DFT results

Formula  System  Theory  Remark  Result
freestanding (100)-oriented Hf₀.₅Zr₀.₅O₂ thin film 4 cation layers thick, cut from the ferroelectric orthorhombic Pca2_1 phase  P ∥ c, alternating Hf/Zr planes, unpassivated  r2SCAN+rVV10  not checked against measurements; it may have no barrier to the lower form; only metastable; the k-mesh can miss a band edge  IP of the P+ surface 7.54 eV; IP (P⁻ surface) 7.59 eV; depth of the conduction band minimum below the vacuum level of the positive polar face 3.48 eV; depth of the conduction band minimum below the vacuum level of the negative polar face 3.53 eV; calculated band-gap energy (counting any surface states) 4.05 eV
freestanding (101)-oriented ZrO₂ thin film 12 cation layers thick, cut from the ferroelectric orthorhombic Pca2_1 phase  polar c axis, F⁻ adsorption on the positive face and F-for-O substitution on the negative face, 1 of each per 37 Å² surface cell  r2SCAN+rVV10  the same calculation in HSE06 missed its lab check; the k-mesh can miss a band edge  E_vac − E_VBM(bulk) at the positive polar surface 6.84 eV; depth of the bulk valence band maximum below the vacuum level of the negative polar face 7.38 eV
free-standing (110) slab of cubic (Fm-3m) HfO₂ with 8 cation layers  uncovered surfaces  one-shot HSE06 on r2SCAN+rVV10 orbitals and geometries  not checked against measurements; the film left that phase as it relaxed, and what it became depends on the search; the k-mesh can miss a band edge  E_vac − E_VBM averaged over both surfaces 6.32 eV; mean electron affinity of the two faces 1.19 eV; calculated band-gap energy (counting any surface states) 5.13 eV